Task: estimate the HSE06 result for Hg₄Mg₂SSe₅ [Cm] (ε_biax = +0.75% in the (100) plane).
Answer: volume 27.9 Å^3/atom